## TiN in Fm-3m, A step (close-packed, with a square microfacet) on the Ti-ended (111) surface, unreconstructed, one layer high, from the vicinal (113) surface with terraces 4.3 Å wide, second lowest-energy edge termination in PBEsol at midway chemical potentials, whose least coordinated atom is Ti with 3 neighbours, with 0.33 more N atoms per period than the crystal and its terraces would have
PBEsol results
remark: such dipoles came out smaller than the few measured ones
step-induced dipole moment μ per edge repeat (μ > 0 lowers the work function): 0.518 D

## Co (cobalt) in P6₃/mmc, step running along the [0001] direction on the (101̄0) facet, (61̄5̄0) vicinal slab, no reconstruction, step height 1 layer, terrace width 13.5 Å, short first interlayer spacing on the terrace, second-lowest-energy step-edge termination (PBEsol), minimum coordination number 5 at Co
RPBE on rescaled PBEsol geometries results
remark: such dipoles came out smaller than the few measured ones
step-induced dipole moment μ per edge repeat (μ > 0 lowers the work function): 0.326 D